With PW91, we obtain for CdSb (P63/mmc) a D(E) averaged from about 0.2 eV below to about 0.2 eV above EF of 0.504 states/eV per atom and a Fermi-surface average of vF of 9.515 10⁵ m/s. Calculations on an ultrathin sheet of ZrSnSe4 (ε_biax = -0.8% in plane) with DFT-PBEsol yield a mean nearest-neighbour distance of 2.679 Å, a thickness excluding van der Waals radii of 3.225 Å, a shortest Se nearest-neighbour distance of 2.670 Å and a longest Se–neighbour distance in the first coordination sphere of 2.771 Å. Calculations on Ba2ZrTiO6 (#123) (under biaxial strain of -1.2% in the (001) plane) with DFT-PBEsol yield a strain-induced change in total energy of 4.857 meV per atom and a ⟨σ∥⟩ (tension positive) of -4.623 GPa. With DFT-PBEsol, we obtain for Pb2Cd3S4Se (#44) a reciprocal of the direction-averaged inverse hole effective mass of 0.862 m0. Calculations on L12 Ni3Pt (#221) (+2.25% (001) biaxial strain, out-of-plane dimension fixed) with DFT-PBE yield a D(E) averaged from about 0.2 eV below to about 0.2 eV above EF of 1.685 states/eV per atom, a Fermi-surface average of vF of 2.439 10⁵ m/s, a spin polarisation in the vicinity of the Fermi level of -71.44 %, a highest spin moment of any atom of 0.749 Bohr magnetons, a strain-induced change in total energy of 15.81 meV per atom and a ⟨σ∥⟩ (tension positive) of 8.908 GPa. Calculations on molybdenum dioxide (#227) with DFT-PBEsol yield a bulk modulus of 108 GPa. With revPBE, we obtain for LaSb5O12 (#166) an electron effective mass m* of 1.10 m0. Calculations on Sr2TiRuO6 (#123) with DFT-PBE yield a D(E) averaged from about 0.2 eV below to about 0.2 eV above EF of 0.347 states/eV per atom. With MACE-MPA-0 (machine-learned potential), we obtain for LuAl5 (#191) an elastic stiffness coefficient c44 of 17.11 GPa, a polycrystalline Poisson's ratio ν (Hill average) of 0.360, an isotropic aggregate VP of 4.954 km s⁻¹, a transverse elastic wave velocity in the polycrystal of 2.315 km s⁻¹ and a Debye temperature from elastic constants of 291.2 K. Calculations on VPtNi (#15) (under biaxial strain of +1.2% in the (001) plane) with DFT-PBEsol yield a volume of 12.9 Å^3/atom. As measured, Nb2O5 (amorphous) has a band gap of 3.4 eV. With DFT-r2SCAN, we obtain for niobium pentoxide (#59) a calculated electronic band gap of 2.70 eV. Calculations on In6P3As2Sb (#115) with DFT-HSE06 yield a calculated smallest valence-to-conduction band gap at the same k-point of 0.676 eV.